DFT results

HSE06-D3(BJ)//r²SCAN+rVV10 run on clean Si(001)-2×1, reaction Si3H8(g) → SiH(SiH3)2* + H* (dissociative adsorption) at facing atoms of two dimer rows (bare Si and bare Si), 2.36 nm² cell (remark: its k-points omit Γ, so the gap may be too wide) finished: calculated E_gap (thin slab, incl. surface states, before reaction) = 0.94 eV, E_HOMO (slab, vs. vacuum, before reaction) = -5.50 eV, E_LUMO of the slab vs. vacuum (before the step) = -4.56 eV
transition-state theory with Eckart tunneling on PBE0-D3(BJ)//ωB97X-D3(BJ) run on protolytic elimination of HBr from BBr(NH2)2 + NH3 to form B(NH2)3 in the gas phase (remark: the same calculation in ωB97M-V missed its lab check on rates) finished: log10 of the bimolecular rate constant in cm³/(molecule·s) at 100 °C (high-pressure limit) = -15.5, log10 of the bimolecular rate constant in cm³/(molecule·s) at 200 °C (high-pressure limit) = -15.0, log10 of the bimolecular rate constant in cm³/(molecule·s) at 300 °C (high-pressure limit) = -14.7, log10 of the bimolecular rate constant in cm³/(molecule·s) at 400 °C (high-pressure limit) = -14.5
LDA run on layered hexagonal AlN alloyed with Be and Hf (25% and 25% of the cation sublattice, respectively), flat layers imposed, stress-free, one quasi-random Al24Be12Hf12N48 cell (remark: not checked against measurements) finished: unit-cell dimension a = 3.307 Å, c = 4.309 Å
TASK on r²SCAN geometries run on GaP (F-43m) with Te on 6.25% of the P sites (1.5×10²¹ cm⁻³), periodic array of neutral dopants, at the undoped r2SCAN lattice, no spin-orbit coupling (remark: the same calculation in HSE06 missed its lab check; the sampled k-points may miss some valleys) finished: conductivity effective mass of the undoped host with an equal electron concentration in jellium = 0.395 m_0, unscreened Drude plasma energy with the dopants replaced by jellium at the same free-electron density = 2.32 eV
r²SCAN+rVV10 on r²SCAN geometries run on SiO2 (P3121, trigonal), cleavage fracture on (01-11) planes, α-quartz structure, cut between atomic planes 0.94 Å apart, with O outermost on both sides (remark: not checked against measurements; the slab may have begun to change phase, so it may depend on the thickness; the clean faces are a reconstruction, which may need heat to form; may depend on the slab's thickness; the indices depend on the axes' setting, which may be turned 180° about c from the usual one) finished: relaxed work of separation W_sep in the 1×1 surface cell (both surfaces combined) = 2.56 J/m2
BEEF-vdW on rev-vdW-DF2 geometries run on clean Rh(111), ordered monolayer of the thiol C11H24OS (R-SH → RS* + ½ H2, R = 11-hydroxyundecyl), 4.02 molecules per nm², 1 per cell (remark: this kind of calculation missed its lab check; such changes were mostly too negative) finished: work function difference (coated minus uncoated) = -1.95 eV
rev-vdW-DF2 with spin-orbit coupling run on bilayer of one GaSe-type InS layer on one polar α-In2Se3-type In2S3 layer, 1×1 on 1×1 cells, the polar layer strained to fit, as the polar layer's dipole switches from away from GaSe-type InS to toward it (remark: not checked against measurements) finished: change in the mean electrostatic potential at GaSe-type InS's atoms relative to the polar layer's = 1.323 V
r²SCAN ΔSCF run on TiN(111)/orthorhombic Hf0.5Zr0.5O2/TiN(111) stack with 5.6 additional O atoms per nm², Ti atom (bonded to 3 N at 2.00 to 2.09 Å, 1 F at 2.12 Å and 1 O at 2.19 Å; bonded to the added F; in the electrode's outer plane that the polarization points away from) at interstitial F (2.1 Å into the orthorhombic Hf0.5Zr0.5O2 from the electrode's outer plane that the polarization points away from) in a stack (remark: atoms' shifts narrowly missed their lab check; one small model of the interface; the oxide has a head-to-head domain wall) finished: Ti 2p binding energy shift with respect to the same atom without the defect = -0.12 eV
r²SCAN+rVV10 on rev-vdW-DF2 geometries run on hydroxylated monoclinic HfO2(-111), with 2.3 terminal OH and 2.3 bridging OH per nm², ordered monolayer of the silanetriol C4H12O3Si (O-H* + R-Si(OH)3 → O-Si(OH)2R* + H2O, R = butyl), 2.29 molecules per nm², 1 per cell (remark: not checked against measurements; the silanes aren't cross-linked; protons moved, so the layer isn't quite the equation's product; includes a rearrangement of the surface) finished: grafting energy per molecule from the vapour onto the ungrafted surface (favourable when negative) = -1.94 eV
HSE06 on r²SCAN+rVV10 geometries run on Pca2_1 Hf0.5Zr0.5O2 (011) slab in vacuum (8 cation layers), polar axis c, Hf and Zr in alternate planes, with 2 × (F⁻ added on the positive face and O replaced by F on the negative face) per 37 Å² cell (remark: not checked against measurements; it may have no barrier to the lower form; only metastable) finished: E_vac(P+ face) − E_vac(P− face) = 0.26 eV
HISS run on tetragonal rutile SnO2, point defect Cu_Sn, net spin 4 μB at charge +1 and 3 μB at charge 0, in a metastable form at charge 0 (remark: the spin is unsure; such values missed their lab check) finished: vertical emission energy for radiative capture of an electron by the defect in charge state +1 = 1.82 eV, vertical absorption energy for exciting a valence band electron to the defect at charge +1 = 2.23 eV
DD-PBE0 on HSE06 geometries run on HfSiO4 (I41/amd), Mn on Hf's site, charge 0, spin 3/2, about C2v symmetry, nucleus: O with 1 Si at 1.64 Å, 1 Mn at 2.10 Å and 1 Hf at 2.27 Å, 2.1 Å from the atom with the most spin, mean of 2 alike finished: ¹⁷O Fermi contact term = -4.50 MHz, electron–nuclear dipolar coupling constant T for ¹⁷O (A∥ = A_iso + 2T) = 1.79 MHz, CQ(¹⁷O) = -4.79 MHz, net spin within the atom's Voronoi cell = -0.001 electrons